Simulation summary

r²SCAN+rVV10 predicts that a free-standing (111) film of 5 cation layers cut from cubic P-43m HfO2 (at -1.5% biaxial strain, bare, held to its symmetry) (remark: not checked against measurements) has an E_bulk(parent crystal, same strain) − E_bulk(monoclinic P21/c, unstrained) of 164.4 meV per cation. HSE06 on r²SCAN+rVV10 geometries gives a free-standing (110) slab of tetragonal (P42/nmc) Hf0.5Zr0.5O2 with 6 cation layers (indexed on a 3.6 × 3.6 × 5.2 Å cell, Hf and Zr in alternate planes, at -1.5% biaxial strain, bare) (remark: not checked against measurements) an E_bulk(parent crystal, same strain) − E_bulk(monoclinic P21/c, unstrained) of 145.6 meV per cation.